Simulation summary

1. indium phosphide InP, antisite phosphorus on the indium sublattice, +1 charge state, S = 1/2, near-C3v symmetry: HSE06 (remark: its structure isn't quite that of the measured centre) combined contribution of all indium atoms to the net spin magnetisation 0.14 electrons, combined contribution of all phosphorus atoms to the net spin magnetisation 0.86 electrons
2. cubic In2O3, osmium incorporated on the indium sublattice, S = 3/2 center of charge +2 and roughly S6 symmetry, on the In site coordinated by 6 O at 2.18 Å on average: PBEsol on HSE06 geometries combined contribution of all indium atoms to the net spin magnetisation 0.14 electrons, combined contribution of all oxygen atoms to the net spin magnetisation 1.01 electrons, combined contribution of all osmium atoms to the net spin magnetisation 1.85 electrons